[r2SCAN] Al2Te3O9 (P63/m): heat of formation = -1.87 eV per atom
[PBEsol] Cd30RaS31 (R-3): modulus of rigidity (G) = 36 GPa, elastic modulus (E) = 93 GPa
[r2SCAN] La2Ir2O7 (Imma): total magnetic moment per atom = 0.00 μB per atom
[PBEsol] BeK3F5 (I4/mcm): modulus of rigidity (G) = 18 GPa, elastic modulus (E) = 46 GPa
[r2SCAN] Ti6ON (10-11) surface (P-31c): surface formation energy = 2.43 J m⁻²
[r2SCAN, against HSE06's band edges] CaHf2GeO7 (Cmcm), interstitial O: donor ionisation energy (E_C − E_D) = 5.27 eV, acceptor ionisation energy (E_A − E_V) = 2.51 eV, deepest defect transition level, from the nearer of the VBM and CBM = 2.93 eV
[r2SCAN] ZnPd5 (Cmcm): heat of formation = -0.20 eV per atom
[r2SCAN] Hf12N13 (I4/m): modulus of rigidity (G) = 172 GPa, elastic modulus (E) = 423 GPa
[r2SCAN+rVV10] Sr2BeSbAs (I4122): modulus of rigidity (G) = 30 GPa, elastic modulus (E) = 73 GPa
[r2SCANh] KNaLa2AgB3O9 (Ima2): total magnetic moment per atom = 0.00 μB per atom
[r2SCAN+rVV10] tantalum triselenide (TaSe3) (P21/m), (20-1) facet: workfunction = 5.32 eV
[r2SCAN] RbK2PrV2O8 (P-3m1): atomic volume = 17.7 Å^3/atom